Computed values

ωB97X-D3(BJ) run on Ta(CH3)2Cl3···Al(CH3)2Cl product complex formed by gas-phase ligand exchange between Ta(CH3)Cl4 and Al(CH3)3, spin-zero state finished: Al-Cl internuclear distance for the bond formed in going from reactants to products = 2.25 Å, MBO of the Al–Cl bond that forms in the reaction = 0.70
ωB97X-D3(BJ) run on intermediate in the gas-phase formation of Mo(CH3)3Cl and Al(CH3)2Cl from Mo(CH3)2Cl2 and Al(CH3)3 via ligand exchange, triplet spin state, new bonds formed and old bonds not yet broken finished: Al-Cl internuclear distance for the bond formed in going from reactants to products = 2.23 Å, MBO of the Al–Cl bond that forms in the reaction = 0.69
ωB97X-D3(BJ) run on gas-phase Rh(CH3)Cl2···Al(CH3)3 adduct formed prior to ligand exchange to Rh(CH3)2Cl and Al(CH3)2Cl, in the S = 1 spin state finished: Al-Cl internuclear distance for the bond formed in going from reactants to products = 3.75 Å, MBO of the Al–Cl bond that forms in the reaction = 0.00
ωB97X-D3(BJ) run on gas-phase SiCl2(CH3)2···Al(CH3)3 adduct formed prior to ligand exchange to SiCl(CH3)3 and Al(CH3)2Cl, spin-zero state finished: Al-Cl internuclear distance for the bond formed in going from reactants to products = 2.61 Å, MBO of the Al–Cl bond that forms in the reaction = 0.27